Simulation summary

The reaction Si-F + HBr → Si-Br + HF of one molecule with one Si-F bond in fluorosilicate glass (SiOF) with 7% F (modelled as Si36F8O68) (at one 1.58 Å bond picked for a low product, with the attacked Si bonded to 1 F and 3 O, and the leaving F to 1 Si) was studied in r2SCAN+rVV10 (remark: this method missed its lab check on reaction energies; the glass is a bond-switching model), where its ΔE_rxn (vs. free molecule + empty glass, by-product removed to the gas phase, negative = favourable) equals 0.49 eV.
Au_Al-V_Al pair in AuAl in P21/m (angle between the a and c axes of 92°) was studied in r²SCAN (remark: not checked against measurements), where its complex binding energy for Al vacancy and Au on Al's site (> 0 is attractive) equals 0.10 eV.
Within PBEsol on HSE06 geometries, Al on N's site in wurtzite AlN in P63mc (charge +1, spin 3/2, about C3v symmetry, nucleus: Al with 4 N at 1.87 to 1.90 Å, 4.91 Å from the atom with the most spin, mean of 6 alike) (remark: the sign means little, as η is near 1) is found to have a ²⁷Al quadrupolar coupling constant of -2.55 MHz.
an isolated slab of 8 cation layers cleaved from bulk α-Ga2O3 (corundum, R-3c) along the (01-12) plane (indexing cell 5.0 Å × 5.0 Å × 13.4 Å, H2O uptake of 3 per 27 Å² per side) was studied in r2SCAN+rVV10 (remark: not checked against measurements; some molecules are loosely bound and turn easily; sensitive to the arrangement of H; the k-mesh can miss a band edge), where its χ (bulk CBM, two-surface average) equals 4.81 eV.
Within PBEsol + dilute-defect thermodynamics, Pd on Si's site in Pd2Si in P-62m (the 2c Si site) (remark: not checked against measurements; the crystal distorts easily, so it may depend on the cell; a host atom left its site as it relaxed; may depend on the cell's size) is found to have a low-temperature effective formation energy at exact stoichiometry of 1.69 eV.
Within ωB97M-V/SMD//B3LYP-D4, the aqueous-phase hydrolysis of the Ge-Si linkage by water in the Ge(OH)2F-SiH3 cluster representing SiGe (alternative associative route rather than the lowest found, in neat water with 3 additional explicit waters) (remark: this method missed its lab check; the vibrations don't confirm a saddle; ωB97M-V's barriers for Ge and SiGe are far above those from measured etch rates) is found to have an activation free energy at 25 °C (largest rise from the reactants or any earlier minimum) of 187.4 kJ mol⁻¹.
Within r2SCAN on r2SCAN+rVV10 geometries, intact adsorbed C2H4 on bare NiAl(110) (coverage 1.08 per nm²) is found to have a work function of the adsorbate-covered surface of 4.30 eV.
Within scalar-relativistic ωB97M-V, a neutral S atom interacting with a neutral Sr atom in vacuum (pair energy minus the sum of the isolated-atom energies, lowest state found) (remark: not checked against measurements) is found to have an E_int at R = 0.5 Å of 1193.3 eV, an E_int at R = 0.6 Å of 676.7 eV, an E_int at R = 0.7 Å of 421.2 eV, an E_int at R = 0.8 Å of 277.5 eV, an E_int at R = 0.9 Å of 185.8 eV and an E_int at R = 1 Å of 123.9 eV.
Within HSE, Li_i in t-hafnia (chemical potentials referenced to the elemental phases) (remark: a lower state may be missing; not checked against measurements) is found to have an energy of defect formation with the Fermi level at the gap centre of -0.49 eV, an energetically most favorable charge state, Fermi level halfway between VBM and CBM of 1 e and a formation energy at the VBM for charge state +1 of -3.65 eV.
An O atom (bonded to 1 In, 1 Ga and 1 Zn at 1.82 to 2.14 Å) in amorphous In-Ga-Zn oxide (In:Ga:Zn = 1:1:4) (defect-free, quenched sample 1) was studied in r²SCAN (remark: such values missed their lab check; a learned potential made the glass), where its ¹⁷O NMR quadrupolar coupling parameter C_Q equals -3.45 MHz and its η (EFG) equals 0.60.
CH3N(CH3)CH2CH(CH2)O* on Al-terminated θ-CuAl2(001) was studied in rev-vdW-DF2 (remark: the surface itself rearranges), where its net atoms-in-molecules (AIM) charge of the adsorbate equals -1.74 e, its change in work function due to adsorption of one adsorbate per 1.46 nm² equals -0.91 eV and its highest adsorbate normal-mode frequency (harmonic approximation) equals 3040 cm⁻¹.
the gas-phase dissociative electron attachment e⁻ + Al(vinyl)Cl2 → AlCl2⁻ + C2H3 was studied in B2GP-PLYP-D3(BJ)//ωB97X-D3(BJ) (remark: not checked against measurements), where its thermochemical threshold at 0 K equals 1.67 eV.